DFT results

crystal; system; method; remark; log10 of the rate of crossing the barrier in s⁻¹ (from the gas at 1 Torr, per free site, 100 °C); log10 of the rate of crossing the barrier in s⁻¹ (from the gas at 1 Torr, per free site, 200 °C); log10 of the rate of crossing the barrier in s⁻¹ (from the gas at 1 Torr, per free site, 300 °C); log10 of the rate of crossing the barrier in s⁻¹ (from the gas at 1 Torr, per free site, 400 °C)
hydroxylated (101) surface of α-cristobalite SiO2, 4.9 OH nm⁻², all single silanols; "reaction O-SiH2(SiH3)* + O3 → O-SiH(SiH3)(OOOH)* (oxidant's insertion; following O-H* + Si3H8 → O-SiH2(SiH3)* + SiH4; the grafted Si is bonded to one O of the surface), A = 1.63 nm² per surface cell"; transition-state theory on RPBE//r2SCAN+rVV10; "not checked against measurements; one determinant describes ozone poorly"; -1.5; -0.8; -0.3; 0.1